Task: estimate the PET-OMat-S (machine-learned potential) result for trigonal HgCd<sub>7</sub>Se<sub>7</sub>Te (P3m1, trigonal) (remark: without LO-TO splitting).
Answer: highest optical phonon frequency at Γ 183 cm⁻¹

Q: What does HSE06 hybrid DFT give for tetragonal BaHfPb<sub>2</sub>O<sub>6</sub> (barium hafnium lead oxide) (P4mm, tetragonal)?
A: The calculated band-gap energy is 1.4 eV.

Q: What does WC give for LiNbIrAl (P-42m)?
A: The DOS within ~0.4 eV of E<sub>F</sub> is 0.254 states/eV per atom.

Q: What does r2SCAN+D3(BJ)-ATM give for CO2 (P42/mnm) (started as P41212)?
A: The formation energy from the elements is -1.4 eV per atom.

Q: What does r2SCAN meta-GGA give for Hg2Zn2S3Se (R3m)?
A: The directional harmonic mean hole mass ⟨1/m<sub>h</sub>*⟩⁻¹ is 0.216 m₀.

Task: estimate the MACE-MPA-0 (machine-learned potential) result for Mo4NiGaS8 (F-43m).
Answer: longitudinal acoustic velocity (polycrystalline average) 6.083 km s⁻¹, v<sub>t</sub> (polycrystal) 3.030 km s⁻¹ and θ<sub>D</sub> from the mean sound velocity 391.5 K

Q: What does DFT (PBEsol) give for tetragonal CaCuFeP<sub>2</sub> (calcium copper iron phosphide) (I-4m2, tetragonal) (remark: not the ground state; without LO-TO splitting)?
A: The highest optical phonon frequency at Γ is 338 cm⁻¹.

Task: estimate the SOGGA result for trigonal intermetallic CoIn<sub>4</sub>Cu<sub>5</sub> (P3m1, trigonal) (lattice fixed to that of CoAg<sub>4</sub>Cu<sub>5</sub>) (remark: doubtful).
Answer: spin polarisation in the vicinity of the Fermi level -32.01 %